Calculated properties

Compound & Symmetry & Functional & Abbe number (ν$_{d}$) \\
\hline
Br$_{8}$Rb$_{2}$Zr & #12 & r²SCAN+rVV10 shifted to the HSE06 gap & 9.0 \\
C$_{11}$H$_{8}$N$_{2}$ & #2 & r²SCAN+rVV10 shifted to the HSE06 gap & 7.7 \\
C$_{7}$H$_{2}$BrF$_{4}$NO & #2 & r²SCAN+rVV10 shifted to the HSE06 gap & 13 \\
BaCu$_{2}$O$_{3}$ & #65 & r²SCAN shifted to the HSE06 gap & 8.1 \\
C$_{19}$H$_{15}$ClN$_{2}$O & #2 & r²SCAN+rVV10 shifted to the HSE06 gap & 6.9 \\
Cs2SeCl2F4 & I4/mmm & r²SCAN+rVV10 shifted to the HSE06 gap & 11 \\
CdCl$_{6}$ & #2 & r²SCAN+rVV10 shifted to the HSE06 gap & 19 \\
H$_{3}$NiRb & #194 & r²SCAN shifted to the HSE06 gap & 5.0 \\